| compound | space group | theory | remark | energy of H2S's fragments side by side in r2SCAN [eV] |
|---|---|---|---|---|
| (111)-oriented L12 Ni3Ge surface | - | r2SCAN | on (111), nearest to Ni | -1.81 |
| (0001)-oriented trigonal NiPtSi3 surface | P-3m1, no. 164 | r2SCAN | on (0001), next to Si | -1.87 |
| (103)-oriented tetragonal YNiP2 surface | I-4m2, no. 119 | r2SCAN | on the Ni side of (103), S next to Ni and Y, H to P and Y | -1.65 |
| (111)-oriented L12 Pt3Pb surface | - | r2SCAN | on (111), nearest to Pt | -0.95 |